orthorhombic AuB2Y2 (Cmmm)
functional: r²SCAN
resistivity times mean free path along worst axis: 15.5 ×10⁻¹⁶ Ω m²
spin polarisation of current: 4 %

Rh2Al5 (P63/mmc)
functional: r²SCAN
resistivity times mean free path along worst axis: 68.6 ×10⁻¹⁶ Ω m²

trigonal Ag2Al4Au9 (P-3m1)
functional: r²SCAN
resistivity times mean free path along worst axis: 17.6 ×10⁻¹⁶ Ω m²

rhombohedral BaCuNiRh (R3m)
functional: r²SCAN
resistivity times mean free path along worst axis: 116 ×10⁻¹⁶ Ω m²

tetragonal CrRhTa6 (I4/mmm)
functional: r²SCAN
resistivity times mean free path along worst axis: 22.6 ×10⁻¹⁶ Ω m²

Ba2MgAg4Ge3 (P-4m2)
functional: r²SCAN
resistivity times mean free path along worst axis: 33.6 ×10⁻¹⁶ Ω m²

Y5Al2Bi2 (Cmce)
functional: r²SCAN+rVV10
resistivity times mean free path along worst axis: 177 ×10⁻¹⁶ Ω m²
spin polarisation of current: 57 %

orthorhombic Au2Ga7Y3 (Cmmm)
functional: r²SCAN
resistivity times mean free path along worst axis: 37.1 ×10⁻¹⁶ Ω m²